DFT results

Q: What does r2SCAN give for a neutral missing fluorine atom in La2SnF8 [C2/m] (site 4i at 0.47 0 0.22, F-rich) (remark: Another defect let the crystal relax to a form that is 4 meV per atom lower, so the crystal is unstable at 0 K)?
A: The formation energy before relaxation is 5.75 eV and the total moment difference (final − initial) is 1 μ_B.

Task: estimate the r²SCAN with HSE06 band edges result for Cu on In's site in Cu2InAlS4 [I-42m].
Answer: number of unpaired electrons per defect of charge 0 2, number of unpaired electrons per defect of charge -1 1 and number of unpaired electrons per defect of charge -2 0.00

Q: What does r2SCAN give for a configurationally random alloy of Zr3Si0.75As0.25 [P42/n]?
A: The atomic volume is 20.7 A^3/atom.

Task: estimate the r2SCAN result for YCuHfS4(011) surface [Imma] (outermost layer a half-occupied layer of Y, subsurface Cu).
Answer: tensile surface stress τ averaged over in-plane directions -0.2 N/m